Computed values

[DFT (r2SCAN)] Al3Fe2Mn [P4/mmm] (remark: doubtful: it relaxed to a cell whose proportions differ from the given one's by over 8%): softest optical mode frequency at q = 0 (negative if unstable) = 130.5 cm⁻¹
[DFT-LDA] hexagonal lanthanum oxysulfide, under biaxial strain of +3% in the (0001) plane: softest optical mode frequency at q = 0 (negative if unstable) = 107.8 cm⁻¹
[PET-OMat-S (machine-learned potential)] NiCo3Ru2 [Pm]: softest optical mode frequency at q = 0 (negative if unstable) = 101.1 cm⁻¹
[PET-OMAD-S (machine-learned potential)] Ga2In2Au7 [C2/m]: softest optical mode frequency at q = 0 (negative if unstable) = 22.24 cm⁻¹
[PET-MAD-S 1.6 (machine-learned potential)] Pb4SSe2Te [P4mm]: softest optical mode frequency at q = 0 (negative if unstable) = -70.71 cm⁻¹
[DFT (PBEsol)] AlPdTcTi [F-43m]: softest optical mode frequency at q = 0 (negative if unstable) = 214.8 cm⁻¹
[HSE06+D3] carbon dioxide [P42/mnm], under 1 GPa: softest optical mode frequency at q = 0 (negative if unstable) = 101.3 cm⁻¹
[PET-OMAD-S (machine-learned potential)] Al7PAs2Sb4 [R3m]: softest optical mode frequency at q = 0 (negative if unstable) = 31.60 cm⁻¹
[DFT (PBEsol)] Mn2Fe3Ni5 [P4/mmm]: softest optical mode frequency at q = 0 (negative if unstable) = 74.19 cm⁻¹
[PET-OMat-S (machine-learned potential)] Mn7Si [Fm-3m]: softest optical mode frequency at q = 0 (negative if unstable) = 130.4 cm⁻¹
[MACE-MPA-0 (machine-learned potential)] MgPb2SnTe4 [P2/m]: softest optical mode frequency at q = 0 (negative if unstable) = 28.09 cm⁻¹
[SevenNet-l3i5 (machine-learned potential)] Co3Ni8 [C2/m]: softest optical mode frequency at q = 0 (negative if unstable) = 111.6 cm⁻¹
[SevenNet-0 (machine-learned potential)] Sc3Au2Zn4 [C2/m]: softest optical mode frequency at q = 0 (negative if unstable) = 30.71 cm⁻¹
[DFT (PBEsol)] In3AuAs2S2 [P-4m2]: softest optical mode frequency at q = 0 (negative if unstable) = -25.53 cm⁻¹
[MACE-MPA-0 (machine-learned potential)] Ba3GeSe4 [P4/mmm]: softest optical mode frequency at q = 0 (negative if unstable) = -152.2 cm⁻¹
[MACE-MPA-0 (machine-learned potential)] SnLa2BaO6 [R-3]: softest optical mode frequency at q = 0 (negative if unstable) = 78.86 cm⁻¹
[MACE-MPA-0+D3(BJ) (machine-learned potential)] Pd2TiO6 [P-31m]: softest optical mode frequency at q = 0 (negative if unstable) = 168.4 cm⁻¹
[DFT (PBEsol)] ordered In0.5Al0.5P0.5As0.5 [Pmm2], under 1.5 GPa: softest optical mode frequency at q = 0 (negative if unstable) = 72.70 cm⁻¹
[SevenNet-0 (machine-learned potential)] Ga3Se2 [R-3m] (remark: doubtful: it relaxed to a cell whose proportions differ from the given one's by over 8%): softest optical mode frequency at q = 0 (negative if unstable) = -30.55 cm⁻¹
[BEEF-vdW] TaRuCo2 [P4/mmm], +2.4% uniaxial strain along [100]: softest optical mode frequency at q = 0 (negative if unstable) = 136.4 cm⁻¹
[PET-OMat-S (machine-learned potential)] In3MgLa4 [R-3m]: softest optical mode frequency at q = 0 (negative if unstable) = 50.24 cm⁻¹
[EAM (force field)] MoPt4Ni3 [I4/mmm]: softest optical mode frequency at q = 0 (negative if unstable) = 77.85 cm⁻¹
[BEEF-vdW] AlLiAgSc [F-43m]: softest optical mode frequency at q = 0 (negative if unstable) = 177.2 cm⁻¹
[SevenNet-0 (machine-learned potential)] CoHf2Si2 [C2/m]: softest optical mode frequency at q = 0 (negative if unstable) = 70.98 cm⁻¹